Calculated properties

With rev-vdW-DF2, we obtain for hydrogen adatom on oxygen-precovered molybdenum (110) (10.7 × 10¹⁴ O atoms/cm²) (A = 1.12 nm²) (remark: the layer rearranges into a lower form than its reference; the layer has a lower arrangement that the search missed) a shortest H–Mo bond length between adsorbate and surface of 1.88 Å.